DFT results

Within transition-state theory on optB88-vdW//r²SCAN+rVV10, the reaction [C2H3O2]* + Ru(EtCp)2 → EtCp* + [C2H3O2]Ru(EtCp) (Ru(EtCp)2 = bis(ethylcyclopentadienyl)ruthenium) at a full inhibitor layer of acetic acid (bound by AcOH + OH* → C2H3O2* + H2O; 3.4 per nm²) on a-SiO₂ slab with 4.1 surface OH per nm² (1.45 nm² supercell, gas pressure 10 Pa) (remark: not checked against measurements; from a constrained structure, not a true saddle; one patch of a glass that a learned potential made; the slab has a lower form; with estimated vibrations) is found to have a log10 of the net rate per site in s⁻¹, ignoring competing reactions (150 °C) of -28.2, a log10 of the net rate per site in s⁻¹, ignoring competing reactions (250 °C) of -22.3 and a log10 of the net rate per site in s⁻¹, ignoring competing reactions (350 °C) of -18.7.